First-principles data

According to RPBE-D3//r²SCAN+rVV10, Hf(OEt)4 adsorbed on α-cristobalite SiO2(101) with 2.4 OSiMe3 and 2.4 OH per nm² (coverage 0.61 per nm², intact) (remark: not checked against measurements; one of several forms of this termination; counts from the monomer, though the vapour can be largely dimers) has an adsorption energy (negative if bound) of -0.93 eV.